1. MgCdZnTe3 in P63mc: SCAN+rVV10 heat of formation -0.59 eV per atom
2. SrSnHf2O6 in P4/mmm: SevenNet-0 (machine-learned potential) heat of formation -2.94 eV per atom
3. Zn₃PrBi₂ in P3̄m1: DFT (PBEsol) heat of formation -0.19 eV per atom
4. Co₄Pd₃ in C2/m, FM: DFT (PBEsol) heat of formation 0.06 eV per atom
5. Ag₂PbS₃ in Cmc2₁: DFT (r2SCAN) heat of formation -0.16 eV per atom
6. Ni₂Cu₄Al₉ in P3̄m1: LAK (remark: doubtful: it includes the strain energy of another functional's geometry) heat of formation -0.31 eV per atom
7. neptunium monoantimonide (NpSb) in P4/mmm: DFT (PBEsol) heat of formation -0.01 eV per atom
8. YPd₂Zn in R3̄m: DFT (PBEsol) heat of formation -0.73 eV per atom